DFT results

Q: What does PBEsol + non-self-consistent spin-orbit coupling on rescaled r2SCAN geometries give for a freestanding 0.64-nm-diameter nanowire oriented along the [001] direction of Ta$_{2}$Si [#140] (10-atom Ta$_{6}$Si$_{4}$ repeat unit, axial transport at 300 K) (remark: not checked against measurements; functionals differ widely on its moments; very sensitive to the Fermi level; run without spin, though it may be magnetic)?
A: The G$_{ball}$ is 1.09 G₀, the area-normalized ballistic conductance is 0.269 ×10¹⁵ S/m², the bulk-normalized ballistic conductance per area is 0.830 and the conductivity relative to bulk at the same constant relaxation time is 0.438.

Task: estimate the PBEsol + non-self-consistent spin-orbit coupling on rescaled r2SCAN geometries result for a freestanding 0.46-nm-diameter nanowire oriented along the [0001] direction of Ta$_{2}$N [#164] (6-atom Ta$_{4}$N$_{2}$ repeat unit, axial transport at 300 K) (remark: not checked against measurements; run without spin, though it may be magnetic).
Answer: ballistic conductance at -0.2 eV relative to the Fermi level 1.00 G₀, ballistic conductance at -0.1 eV relative to the Fermi level 1.15 G₀, ballistic conductance at +0.1 eV relative to the Fermi level 1.99 G₀ and ballistic conductance at +0.2 eV relative to the Fermi level 1.39 G₀

Task: estimate the RPBE on rescaled r2SCAN geometries result for a freestanding 1.34-nm-diameter nanowire oriented along the [0001] direction of TaN [#187] (38-atom Ta$_{19}$N$_{19}$ repeat unit, axial transport at 300 K) (remark: not checked against measurements; a lower magnetic state may have been missed).
Answer: ballistic conductance at -0.2 eV relative to the Fermi level 6.86 G₀, ballistic conductance at -0.1 eV relative to the Fermi level 5.89 G₀, ballistic conductance at +0.1 eV relative to the Fermi level 8.75 G₀ and ballistic conductance at +0.2 eV relative to the Fermi level 9.02 G₀

Task: estimate the RPBE on rescaled r2SCAN geometries result for a freestanding 0.82-nm-diameter nanowire oriented along the [0001] direction of VSi$_{2}$ [#180] (27-atom V$_{9}$Si$_{18}$ repeat unit, axial transport at 300 K) (remark: not checked against measurements).
Answer: ballistic conductance at -0.2 eV relative to the Fermi level 1.93 G₀, ballistic conductance at -0.1 eV relative to the Fermi level 1.83 G₀, ballistic conductance at +0.1 eV relative to the Fermi level 1.51 G₀ and ballistic conductance at +0.2 eV relative to the Fermi level 1.62 G₀

Task: estimate the PBEsol + non-self-consistent spin-orbit coupling on rescaled r2SCAN geometries result for a free-standing 1.36 nm diameter [010] nanowire of PdSi [Pnma] (34 atoms per repeat, as Pd17Si17, 300 K, current along the wire) (remark: not checked against measurements).
Answer: G$_{ball}$ 7.97 G₀, area-normalized ballistic conductance 0.428 ×10¹⁵ S/m², bulk-normalized ballistic conductance per area 0.870 and conductivity relative to bulk at the same constant relaxation time 0.479

Task: estimate the PBEsol on rescaled r2SCAN geometries result for a freestanding 1.52-nm-diameter nanowire oriented along the [100] direction of ScAl [#221] (32-atom Al$_{16}$Sc$_{16}$ repeat unit, axial transport at 300 K) (remark: not checked against measurements).
Answer: G$_{ball}$ 7.66 G₀, area-normalized ballistic conductance 0.331 ×10¹⁵ S/m², bulk-normalized ballistic conductance per area 0.890, conductivity relative to bulk at the same constant relaxation time 0.535 and majority-spin fraction of the ballistic conductance 50 %

Q: What does PBEsol on rescaled r2SCAN geometries give for a freestanding 0.94-nm-diameter nanowire oriented along the [100] direction of Al$_{3}$Zr [#139] (D0₂₃ structure, 16 atoms per repeat unit, composition Al$_{12}$Zr$_{4}$, 300 K, current along the wire axis) (remark: not checked against measurements; its moments gain little, and may vanish with more k-points)?
A: The G$_{ball}$ is 6.07 G₀, the area-normalized ballistic conductance is 0.687 ×10¹⁵ S/m², the bulk-normalized ballistic conductance per area is 1.56, the conductivity relative to bulk at the same constant relaxation time is 0.667 and the majority-spin fraction of the ballistic conductance is 57 %.

Task: estimate the r2SCAN result for a free-standing 0.48 nm diameter [110] nanowire of Mo2N [I41/amd] (9 atoms per repeat, as Mo6N3, 300 K, current along the wire) (remark: not checked against measurements; partly reconstructed from the ideal cut; magnetic here, unlike the bulk, perhaps spuriously; functionals differ widely on its moments; another spin state competes; gapped, so only thermal carriers conduct and the value is very unsure).
Answer: G$_{ball}$ 0.0057 G₀, area-normalized ballistic conductance 0.0025 ×10¹⁵ S/m², bulk-normalized ballistic conductance per area 0.0027 and conductivity relative to bulk at the same constant relaxation time 0.0007

Q: What does PBEsol on rescaled r2SCAN geometries give for a freestanding 0.44-nm-diameter nanowire oriented along the [0001] direction of Pd$_{2}$Al$_{3}$ [#164] (5-atom Al$_{3}$Pd$_{2}$ repeat unit, axial transport at 300 K) (remark: not checked against measurements)?
A: The G$_{ball}$ is 1.28 G₀, the area-normalized ballistic conductance is 0.645 ×10¹⁵ S/m², the bulk-normalized ballistic conductance per area is 1.40 and the conductivity relative to bulk at the same constant relaxation time is 1.08.

Task: estimate the PBEsol on rescaled r2SCAN geometries result for a freestanding 0.62-nm-diameter nanowire oriented along the [100] direction of Al$_{3}$Hf [#139] (D0₂₂ phase, 7 atoms per 1D cell, Al$_{5}$Hf$_{2}$, 300 K, j ∥ wire axis) (remark: not checked against measurements; very sensitive to the Fermi level; run without spin, though it may be magnetic).
Answer: ballistic conductance at -0.2 eV relative to the Fermi level 1.26 G₀, ballistic conductance at -0.1 eV relative to the Fermi level 1.27 G₀, ballistic conductance at +0.1 eV relative to the Fermi level 3.88 G₀ and ballistic conductance at +0.2 eV relative to the Fermi level 3.77 G₀

Q: What does PBEsol on rescaled r2SCAN geometries give for a free-standing 0.58 nm diameter [100] nanowire of PtAl2 [Fm-3m] (9 atoms per repeat, as Al6Pt3, 300 K, current along the wire) (remark: not checked against measurements; gapped, so only thermal carriers conduct and the value is very unsure)?
A: The G$_{ball}$ is 0.0058 G₀, the area-normalized ballistic conductance is 0.0017 ×10¹⁵ S/m², the bulk-normalized ballistic conductance per area is 0.0019 and the conductivity relative to bulk at the same constant relaxation time is 0.0005.

Task: estimate the PBEsol result for a freestanding 1.52-nm-diameter nanowire oriented along the [2$\bar{1}$$\bar{1}$0] direction of Co [#194] (43 atoms/cell, 300 K, I ∥ wire axis) (remark: not checked against measurements; a lower magnetic state may have been missed).
Answer: G$_{ball}$ 28.5 G₀, area-normalized ballistic conductance 1.22 ×10¹⁵ S/m², bulk-normalized ballistic conductance per area 1.09, conductivity relative to bulk at the same constant relaxation time 1.08 and majority-spin fraction of the ballistic conductance 43 %

Task: estimate the PBEsol on rescaled r2SCAN geometries result for a freestanding 0.59-nm-diameter nanowire oriented along the [100] direction of OsAl [#221] (6-atom Al$_{3}$Os$_{3}$ repeat unit, axial transport at 300 K) (remark: not checked against measurements; its moments gain little, and may vanish with more k-points).
Answer: G$_{ball}$ 4.99 G₀, area-normalized ballistic conductance 1.44 ×10¹⁵ S/m², bulk-normalized ballistic conductance per area 1.14, conductivity relative to bulk at the same constant relaxation time 0.637 and majority-spin fraction of the ballistic conductance 41 %

Q: What does RPBE on rescaled r2SCAN geometries give for a freestanding 1.04-nm-diameter nanowire oriented along the [110] direction of TaC [#225] (24-atom Ta$_{12}$C$_{12}$ repeat unit, axial transport at 300 K) (remark: not checked against measurements)?
A: The G$_{ball}$ is 6.07 G₀, the area-normalized ballistic conductance is 0.548 ×10¹⁵ S/m², the bulk-normalized ballistic conductance per area is 0.518 and the conductivity relative to bulk at the same constant relaxation time is 0.200.

Task: estimate the PBEsol + non-self-consistent spin-orbit coupling on rescaled r2SCAN geometries result for a freestanding 1.34-nm-diameter nanowire oriented along the [100] direction of Os$_{2}$Al$_{3}$ [#139] (32-atom Al$_{19}$Os$_{13}$ repeat unit, axial transport at 300 K) (remark: not checked against measurements; functionals differ widely on its moments; its moments gain little, and may vanish with more k-points).
Answer: ballistic conductance at -0.2 eV relative to the Fermi level 10.5 G₀, ballistic conductance at -0.1 eV relative to the Fermi level 11.2 G₀, ballistic conductance at +0.1 eV relative to the Fermi level 11.4 G₀ and ballistic conductance at +0.2 eV relative to the Fermi level 11.8 G₀

Q: What does r2SCAN give for a freestanding 1.02-nm-diameter nanowire oriented along the [100] direction of Al$_{3}$Ti [#139] (D0₂₂ phase, 20 atoms per 1D cell, Al$_{15}$Ti$_{5}$, 300 K, j ∥ wire axis) (remark: not checked against measurements; magnetic here, unlike the bulk, perhaps spuriously; functionals differ widely on its moments; a lower magnetic state may have been missed)?
A: The G$_{ball}$ is 3.41 G₀, the area-normalized ballistic conductance is 0.323 ×10¹⁵ S/m², the bulk-normalized ballistic conductance per area is 0.587, the conductivity relative to bulk at the same constant relaxation time is 0.383 and the majority-spin fraction of the ballistic conductance is 42 %.

Q: What does RPBE on rescaled r2SCAN geometries give for a free-standing 0.8 nm diameter [110] nanowire of HfN [Fm-3m] (14 atoms per repeat, as Hf7N7, 300 K, current along the wire) (remark: not checked against measurements; another spin state competes)?
A: The ballistic conductance at -0.2 eV relative to the Fermi level is 2.09 G₀, the ballistic conductance at -0.1 eV relative to the Fermi level is 2.07 G₀, the ballistic conductance at +0.1 eV relative to the Fermi level is 3.39 G₀ and the ballistic conductance at +0.2 eV relative to the Fermi level is 2.91 G₀.

Q: What does PBEsol on rescaled r2SCAN geometries give for a freestanding 1.07-nm-diameter nanowire oriented along the [001] direction of IrSi [#62] (40-atom Ir$_{20}$Si$_{20}$ repeat unit, axial transport at 300 K) (remark: not checked against measurements)?
A: The ballistic conductance at -0.2 eV relative to the Fermi level is 4.29 G₀, the ballistic conductance at -0.1 eV relative to the Fermi level is 3.49 G₀, the ballistic conductance at +0.1 eV relative to the Fermi level is 4.52 G₀ and the ballistic conductance at +0.2 eV relative to the Fermi level is 3.82 G₀.